Calculated properties

- Ag3Sn (space group P63/mmc): revTPSS formation energy per atom -0.08 eV/atom [observed: Ag3Sn (Pmmn): formation enthalpy -16.8 kJ/mol (298 K)]
- HfTa2AlC4 (space group P1), P1 order with 50% unlike pairs: PET-MAD-S 1.6 (machine-learned potential) atomic volume 11.1 Å3/atom